W on Ta's site in Ba2YTaO6 (Fm-3m) was studied in r²SCAN with HSE06 band edges (remark: further charges may be stable; The perfect crystal gains by a distortion that a defect or a carrier set off in another calculation, so it is probably unstable at 0 K, and these numbers are for the undistorted form), where its zero phonon line (hole capture at charge 0) equals 3.99 eV, its relaxation energy (hole capture at charge 0) equals 0.98 eV, its mean phonon energy (hole capture at charge 0) equals 84 meV, its emission peak if radiative (hole capture at charge 0) equals 3.01 eV and its emission width at 300 K (hole capture at charge 0) equals 0.70 eV.